Calculated properties

Within r2SCAN, NbCoB$_{2}$ in #62 is found to have an elastic constant (C44) of 230 GPa, an elastic constant (C55) of 137 GPa and an elastic constant (C66) of 216 GPa.
Within r2SCAN, SrBi(BO$_{3}$)$_{2}$ in #15 is found to have an elastic constant (C46) of 9.3 GPa.
Sr$_{2}$Pa(SH)S$_{4}$ in #36 was studied in r2SCAN, where its elastic constant (C11) equals 106 GPa, its elastic constant (C12) equals 20.2 GPa, its elastic constant (C13) equals 24.5 GPa, its elastic constant (C22) equals 61.5 GPa, its elastic constant (C23) equals 26.3 GPa and its elastic constant (C33) equals 56.7 GPa.
ordered Hf$_{0.8}$Zr$_{0.2}$C in #87 was studied in r2SCAN, where its elastic constant (C16) equals 8.2 GPa.
Cs$_{4}$Mg$_{3}$F$_{10}$ in #64 was studied in r2SCAN, where its elastic constant (C11) equals 69.8 GPa, its elastic constant (C12) equals 26.2 GPa, its elastic constant (C13) equals 25.0 GPa, its elastic constant (C22) equals 63.4 GPa, its elastic constant (C23) equals 27.0 GPa and its elastic constant (C33) equals 66.4 GPa.
Within r2SCAN, PdAuF$_{6}$ in #14 is found to have an elastic constant (C11) of 55.5 GPa, an elastic constant (C12) of 34.1 GPa, an elastic constant (C13) of 9.4 GPa, an elastic constant (C22) of 58.4 GPa, an elastic constant (C23) of 9.3 GPa and an elastic constant (C33) of 60.5 GPa.
Sc$_{3}$Pt$_{2}$Si$_{4}$ in #12 was studied in r2SCAN, where its elastic constant (C46) equals -15.2 GPa.
La2PdPtSi4 in Amm2 was studied in r2SCAN, where its elastic constant (C44) equals 69.9 GPa, its elastic constant (C55) equals 70.5 GPa and its elastic constant (C66) equals 53.8 GPa.
Within r2SCAN, MnPt5Au2 in I4/mmm is found to have an elastic constant (C11) of 275 GPa, an elastic constant (C12) of 187 GPa, an elastic constant (C13) of 179 GPa, an elastic constant (C33) of 265 GPa, an elastic constant (C44) of 70.7 GPa and an elastic constant (C66) of 77.1 GPa.
AgAuTe in #12 was studied in r2SCAN+rVV10, where its elastic constant (C46) equals -3.9 GPa.
Sc$_{4}$SeS$_{2}$ in #166 was studied in r2SCAN, where its elastic constant (C11) equals 161 GPa, its elastic constant (C12) equals 35.8 GPa, its elastic constant (C13) equals 58.8 GPa, its elastic constant (C33) equals 150 GPa, its elastic constant (C44) equals 46.7 GPa and its elastic constant (C14) equals 25.0 GPa.
Within r2SCAN+U+rVV10, CoTa$_{2}$F$_{12}$ in #2 is found to have an elastic constant (C44) of 19.8 GPa, an elastic constant (C55) of 22.4 GPa, an elastic constant (C66) of 16.4 GPa, an elastic constant (C14) of -4.2 GPa, an elastic constant (C15) of -2.5 GPa and an elastic constant (C16) of 1.5 GPa.